First-principles data

TaMg2N3(1 0 -1) slab (C2/m) by r2SCAN meta-GGA → γ_surf 1.3 J/m2
Y2CSe (P63/mmc), (10-12) surface by r²SCAN+rVV10 → γ_surf 1.4 J/m2
PbSi7(1 0 0) slab (P-43m) by r2SCAN meta-GGA → γ_surf 1.1 J/m2
ZnCd4Te5(3 1 2) slab (I-4) by r2SCAN meta-GGA → γ_surf 0.3 J/m2
Sn2Zn2SbAs3(3 1 0) slab (C2) by r²SCAN+rVV10 → γ_surf 0.8 J/m2
pyrochlore Hf2La2O7(1 1 1) slab by r2SCAN meta-GGA (remark: may be polar) → γ_surf 1.6 J/m2
Sc4AsTe3(0 1 0) slab (Cmmm) by r2SCAN meta-GGA → γ_surf 0.5 J/m2
Na3BrCl2(10-13) slab (P-3m1) by r2SCAN meta-GGA → γ_surf 0.3 J/m2